DFT results

PET-OMat-S (machine-learned potential) gives In substituting for Ga in Ti2Ru3Ga (P-3m1) (1 in 6) a substitution energy of 1.16 eV.

r²SCAN gives ordered Ta2CSe0.5S1.5 (Pm, monoclinic) (remark: doubtful: it includes the strain energy of another functional's geometry) an energy of mixing from Ta2CS2 and Ta2CSe2 in the R-3m structure of 0.306 meV/atom.

r²SCAN gives Al2 Pt5 Y1 (I4/mmm, tetragonal) a density of states within about 0.2 eV of the Fermi level of 0.206 states/eV per atom.

r2SCAN+D3(BJ) gives ordered Al0.25Ga0.75Te0.25Se0.25S0.5 (Cm, monoclinic) (remark: doubtful) a hole mass (harmonic mean over directions) of 0.356 m_e.

r2SCAN+rVV10 gives the (001) surface plane of O6 Si2 V1 (C2/c, monoclinic) (10.0 Å thick) a work function of 7.03 eV.

GGA-PBEsol predicts that Co1 Ni2 Pd1 (I-4m2, tetragonal) has a longitudinal speed of sound in a polycrystal of 5.894 km/s, a transverse speed of sound in a polycrystal of 3.128 km/s and an elastic Debye temperature of 460.5 K.

HSE06+D3 gives a nanosheet of Ga1 In2 Se2 Te1 (Cm, monoclinic) (1 layer thick) a theoretical band gap of 2.19 eV.

HSE gives the point defect Sn_Au in Au2 Nb3 (I4/mmm, tetragonal) (site fraction 1/10) a substitution energy of 0.24 eV.

HSE predicts that the point defect V_W^{×} (site 2 of 2) in C3 Nb3 Ta1 W2 (P3m1, trigonal) (supercell size: 36 atoms) has a density of states within about 0.4 eV of the Fermi level of 0.317 states/eV per atom.

r²SCAN predicts that Be1 Cu2 Ge1 S4 (C2, monoclinic) (remark: doubtful) has a mean electron mass of 0.43 m_e.

MS0 gives Dy1 Pt1 Sb1 (F-43m, cubic) a density of states within about 0.2 eV of the Fermi level of 2.590 states/eV per atom, a mean Fermi velocity of 0.482 10⁵ m/s, a spin polarisation near the Fermi level of -95.19 % and a largest spin moment on one atom of 4.697 μB.

GGA-PBEsol predicts that the point defect B_i^{×} in Al1 As3 B1 Ga1 (Cm, monoclinic) (supercell size: 36 atoms) (remark: doubtful) has a net spin moment of the cell of 0.305 μB and a largest spin moment on one atom of 0.027 μB.

r²SCAN predicts that the (100) surface of Fe8Co2Si (C2/m) (13.7 Å film) has a density of states within about 0.2 eV of the Fermi level of 0.549 states/eV per atom, a spin polarisation near the Fermi level of -46.99 % and a largest spin moment on one atom of 3.058 μB.

HSE predicts that the (100) surface plane of Au4 In2 Sb1 Sn1 (I4/mmm, tetragonal) (5.6 Å thick) has a theoretical band gap of 0.00 eV.

r2SCANh predicts that the point defect Ge_Pb (8-fold site) in orthorhombic PbZrO3 (site fraction 1/8) has a theoretical widest gap near the Fermi level of 3.653 eV and a theoretical gap between filled and empty levels of 3.653 eV.

r²SCAN gives the (11-20) surface of NiCu3Al3 (R3m) (5.4 Å film) a mean distance to the nearest neighbour of 2.420 Å, a distance between the film's outermost nuclei of 4.093 Å and a shortest distance between two atoms of 2.328 Å.

SOGGA predicts that the (110) surface of La3NPBi (P21/m) (7.7 Å film) (remark: doubtful: it includes the strain energy of another functional's geometry) has a surface energy of 0.78 J/m2.

r²SCAN gives the (100) surface plane of ordered HgS0.4Se0.4Te0.2 (I-4m2, tetragonal) (8.7 Å thick) an ionization energy of 5.37 eV.

r²SCAN predicts that Ba3 N1 Sn1 (P6_3/mmc, hexagonal) has a density of states within about 0.4 eV of the Fermi level of 0.819 states/eV per atom.

GGA-PBEsol predicts that Ni7 Pd1 Se8 (P-3m1, trigonal) has a density of states within about 0.4 eV of the Fermi level of 0.677 states/eV per atom and an energy of mixing from PdSe and NiSe in the P63/mmc structure of 13.26 meV/atom.

HSEsol predicts that the (100) surface plane of Pd2 Si2 Sr1 (I4/mmm, tetragonal) (6.4 Å thick) (remark: doubtful: it includes the strain energy of another functional's geometry) has a surface energy of 1.12 J/m2.

r2SCAN+rVV10 gives the (110) surface plane of Al4 Cu5 (I4/mmm, tetragonal) (11.1 Å thick) a theoretical band gap of 0.00 eV.

r²SCAN gives the point defect P_Se (site 1 of 6) in Cd4 Ge1 Se6 (Cc, monoclinic) (site fraction 1/24) a net spin moment of the cell of 1 μB and a largest spin moment on one atom of 0.409 μB.

r²SCAN predicts that the point defect V_Rb^{×} in I3 K2 Rb1 (P-3m1, trigonal) (supercell size: 24 atoms) has a net spin moment of the cell of 0.980 μB and a largest spin moment on one atom of 0.124 μB.